Computed values

| Crystal | Space group | System | Method | Result |
|---|---|---|---|---|
| UNI | - | neutral iodine vacancy in a sheet, 24-atom cell | GAM | density of states within about 0.4 eV of the Fermi level 1.432 states/eV per atom; spin polarisation near the Fermi level 99.98 %; net spin moment of the cell 17 μB; largest spin moment on one atom 2.171 μB |
| ZnMoO4 | P2/c | (110) surface, 7.2 Å film | DFT (LDA) | electron affinity 5.57 eV |